Simulation summary

Cu2Ag2SnP10 in Cm | HSE06 | computed band gap 0.36 eV
Zr3BeAlC4 in R3m | r2SCAN+rVV10 | shear modulus 178 GPa | Young's modulus 421 GPa
Li2NiTiO4 in P2/c, temperature: 300 | Boltzmann equation in PET-OMat, on a structure that the potential relaxed and DFT didn't | share of the lattice thermal conductivity that is tunnelling between modes at 300 K by the Boltzmann equation in a learned potential 19.77 % | share of the heat-carrying phonons' scattering that is by four-phonon collisions at 300 K by the Boltzmann equation in a learned potential 23.2 % | free path beyond which half of the heat is carried at 300 K by the Boltzmann equation in a learned potential 18.9 nm | lattice thermal conductivity along a at 300 K by the Boltzmann equation in a learned potential 4.69 W/(m K) | lattice thermal conductivity along b at 300 K by the Boltzmann equation in a learned potential 3.42 W/(m K) | lattice thermal conductivity along c at 300 K by the Boltzmann equation in a learned potential 4.83 W/(m K)
(0 1 0)-oriented Sb4O4BrF3 surface in Pc | r2SCAN+rVV10 | surface energy 0.39 J/m2